Computed values

[r2SCAN+U] Ca2VO3 (space group C2/m): density = 4.03 g/cm³, energy above competing phases = 35 meV/atom
[r2SCAN] Pu-Mg-Rh-In compound PuMgRhIn3 (space group Pmma): density = 8.95 g/cm³, energy above competing phases = -20 meV/atom, cohesive energy = 3.44 eV/atom, states at Fermi level = 0.53 per eV per atom
[r2SCAN] Pr3NbO7 (space group Cmcm): density = 6.47 g/cm³, energy above competing phases = -14 meV/atom
[r2SCAN] CaBeO2 (space group P212121): density = 3.34 g/cm³, energy above competing phases = 161 meV/atom, cohesive energy = 5.83 eV/atom
[r2SCAN] potassium tin selenide K2Sn2Se5 (space group C2/c): density = 4.27 g/cm³, energy above competing phases = -5 meV/atom, cohesive energy = 3.17 eV/atom
[r2SCAN+rVV10] SrPbBi2TiNb2O12 (space group I4mm): density = 7.68 g/cm³, energy above competing phases = 18 meV/atom, cohesive energy = 5.83 eV/atom
[r2SCAN] Ruddlesden-Popper Sr3Cr2O7 (space group I4/mmm): density = 5.46 g/cm³, cohesive energy = 5.44 eV/atom, states at Fermi level = 0.403 per eV per atom
[r2SCAN+rVV10] Sn5O6 (space group P21/c): density = 6.02 g/cm³, energy above competing phases = 34 meV/atom, cohesive energy = 4.65 eV/atom
[r2SCAN] wurtzite-stannite Cu2ZnSiSe4: density = 5.28 g/cm³, energy above competing phases = 2 meV/atom, cohesive energy = 3.50 eV/atom [experiment: density = 5.25 g/cm³ (orthorhombic wurtz-stannite, calculated from X-ray cell)]
[r2SCAN+rVV10] Pd6S (space group P-31c): density = 10.54 g/cm³, energy above competing phases = 12 meV/atom, cohesive energy = 4.40 eV/atom, states at Fermi level = 0.58 per eV per atom
[r2SCAN] magnesium zinc sulfide Mg2ZnS3 (space group Cmc21): density = 2.69 g/cm³, energy above competing phases = 24 meV/atom, cohesive energy = 3.71 eV/atom
[r2SCAN] titanium niobium carbide Ti5NbC3 (space group C2/m): density = 5.10 g/cm³, energy above competing phases = 42 meV/atom, cohesive energy = 6.56 eV/atom, states at Fermi level = 0.56 per eV per atom
[r2SCAN] sodium samarium telluride NaSmTe2 (space group R-3m): density = 5.43 g/cm³, energy above competing phases = -104 meV/atom
[r2SCAN] Sr6CdZr(BO3)6 (space group R-3): density = 4.45 g/cm³, energy above competing phases = 0 meV/atom, cohesive energy = 6.30 eV/atom
[r2SCAN] rubidium mercury arsenide RbHgAs (space group P63/mmc): density = 6.18 g/cm³, energy above competing phases = -31 meV/atom, cohesive energy = 1.81 eV/atom, states at Fermi level = 0.04 per eV per atom
[r2SCAN] ordered Ge0.75Si0.25 (space group P-4m2): density = 4.63 g/cm³, energy above competing phases = 8 meV/atom, cohesive energy = 4.06 eV/atom
[r2SCAN+rVV10] LiCu2PSe4 (space group Pmn21): density = 4.77 g/cm³, energy above competing phases = 15 meV/atom, cohesive energy = 3.46 eV/atom
[PBEsol] palladium zinc antimonide Pd9ZnSb2 (space group P4/mmm): density = 11.45 g/cm³, states at Fermi level = 0.30 per eV per atom
[r2SCAN+rVV10] Cd8Zn23FeTe32 (space group P-42m): density = 5.72 g/cm³, energy above competing phases = 18 meV/atom, cohesive energy = 2.60 eV/atom, states at Fermi level = 0.00 per eV per atom
[r2SCAN] Sr-Pt-Ga compound SrPtGa (space group P213): density = 7.77 g/cm³, energy above competing phases = -17 meV/atom, cohesive energy = 4.35 eV/atom, states at Fermi level = 0.42 per eV per atom
[r2SCAN+U] Sr8Y3Cu8MnNb4O32 (space group P1): density = 5.82 g/cm³, energy above competing phases = 42 meV/atom
[r2SCAN] strontium zinc vanadium oxide Sr11ZnV24O72 (space group Pm): density = 4.23 g/cm³, energy above competing phases = 11 meV/atom, cohesive energy = 5.90 eV/atom
[r2SCAN] Ta-W-Mo compound Ta4W2Mo3 (space group I4/mmm): density = 15.35 g/cm³, energy above competing phases = -3 meV/atom, cohesive energy = 7.36 eV/atom, states at Fermi level = 0.56 per eV per atom
[r2SCAN] double perovskite Ba2ScNbO6: density = 6.04 g/cm³, energy above competing phases = -88 meV/atom, cohesive energy = 6.58 eV/atom
[r2SCAN+rVV10] zinc indium selenide Zn2In2Se5 (space group R3m): density = 5.55 g/cm³, energy above competing phases = 72 meV/atom, cohesive energy = 3.15 eV/atom
[r2SCAN+rVV10] strontium cobalt oxide Sr3Co2O6 (space group R-3c): density = 5.78 g/cm³, energy above competing phases = -13 meV/atom, cohesive energy = 5.35 eV/atom
[r2SCAN] Li2Sr2HfSe5 (space group C2/m): density = 5.17 g/cm³, energy above competing phases = 38 meV/atom, cohesive energy = 4.40 eV/atom
[r2SCAN] hafnium tantalum nitride HfTaN2 (space group Pbcm): density = 14.53 g/cm³, energy above competing phases = 102 meV/atom, cohesive energy = 7.51 eV/atom, states at Fermi level = 0.28 per eV per atom
[r2SCAN] Ti8Si8C (space group Pm), no spin: density = 4.26 g/cm³, cohesive energy = 5.49 eV/atom, states at Fermi level = 0.431 per eV per atom
[r2SCAN] cesium tantalum oxide Cs3TaO4 (space group Pnma): density = 5.34 g/cm³, energy above competing phases = -112 meV/atom, cohesive energy = 5.10 eV/atom
[r2SCAN+rVV10] barium silver telluride Ba2Ag2Te3 (space group R-3m): density = 6.06 g/cm³, energy above competing phases = 30 meV/atom, cohesive energy = 3.84 eV/atom
[r2SCAN] magnesium nickel silicide Mg6Ni16Si7 (space group Fm-3m): density = 6.05 g/cm³, cohesive energy = 4.58 eV/atom, states at Fermi level = 0.582 per eV per atom